HfNbCSn (space group P6$_3$mc), (10$\bar{1}$0) slab, film thickness 8.4 Å
functional: MACE-MPA-0 (machine-learned potential)
E$_{surf}$: 2.1 J m⁻²

K$_3$NaZn$_2$Sn$_2$ (space group Pm), calcium atom occupying a potassium lattice site (site 3 of 3), substituted fraction x = 1/12
functional: PET-OMat-S (machine-learned potential)
substitutional energy: -0.1 eV

CoSn$_2$ (space group I4/mcm), sodium atom occupying a cobalt lattice site, substituted fraction x = 1/8
functional: DFT-HSE06
DOS near E$_F$ (about ±0.4 eV): 0.382 states/eV per atom

MgNiIn (space group Pnma), (010) slab, film thickness 8.6 Å
functional: HSE03
remark: doubtful: it includes the strain energy of another functional's geometry
E$_{surf}$: 1.0 J m⁻²